ordered In0.75Ga0.25Sb (No. 123) by DFT-HSE06 (remark: doubtful) => mean density of states in a window of roughly ±0.2 eV centred on E_F 0.551 states/eV per atom
aluminum boride (AlB2) (No. 191), under uniaxial strain of +1% in the [1-100] direction by DFT-r2SCAN => mean density of states in a window of roughly ±0.2 eV centred on E_F 0.116 states/eV per atom, strain energy per atom 1.575 meV/atom, σ_uniaxial (tensile > 0) 5.764 GPa
W3Co2Al3 (P-62m), +2.4% biaxial strain in the (11-20) plane by DFT-PBEsol => mean density of states in a window of roughly ±0.2 eV centred on E_F 0.712 states/eV per atom, strain energy per atom 15.17 meV/atom, average in-plane stress (tensile positive) 7.285 GPa
intermetallic HfPtNi2Al4 (No. 160) by DFT-PBEsol => mean density of states in a window of roughly ±0.2 eV centred on E_F 0.498 states/eV per atom
NbHf2Se2Te4 (No. 156) by DFT-PBEsol => mean density of states in a window of roughly ±0.2 eV centred on E_F 0.621 states/eV per atom
ordered NiGe0.5Si0.5 (No. 11), -1% biaxial strain parallel to (001) by DFT-r2SCAN => mean density of states in a window of roughly ±0.2 eV centred on E_F 0.277 states/eV per atom, strain energy per atom 2.467 meV/atom, average in-plane stress (tensile positive) -2.989 GPa
palladium niobium telluride (PdNb2Te6) (No. 12), under uniaxial strain of -3% in the [010] direction by DFT-HSE06 => mean density of states in a window of roughly ±0.2 eV centred on E_F 0.169 states/eV per atom
copper aluminum selenide (CuAl2Se4) (No. 166) by r²SCAN+rVV10 (remark: doubtful) => mean density of states in a window of roughly ±0.2 eV centred on E_F 0.333 states/eV per atom